## gray antimony (Sb), (0001) facet, film thickness 7.4 Å
GGA-PBEsol results
mean nearest-neighbour distance: 2.921 Å
z$_{max}$ − z$_{min}$ of the slab's atomic positions: 5.221 Å
smallest interatomic separation: 2.921 Å

## NbRu2Al (Fm-3m), (110) surface, 8.7 Å film
GGA-PBEsol results
mean nearest-neighbour distance: 2.578 Å
z$_{max}$ − z$_{min}$ of the slab's atomic positions: 6.702 Å
smallest interatomic separation: 2.519 Å

## KSbSe2 (P2/c), (001) surface, 6.3 Å film
GGA-PBE results
mean nearest-neighbour distance: 2.756 Å
z$_{max}$ − z$_{min}$ of the slab's atomic positions: 3.442 Å
smallest interatomic separation: 2.502 Å

## Pt2Ni2GeSi (P3m1), (11-20) surface, 5.9 Å film
GGA-PBEsol results
mean nearest-neighbour distance: 2.345 Å
z$_{max}$ − z$_{min}$ of the slab's atomic positions: 4.101 Å
smallest interatomic separation: 2.268 Å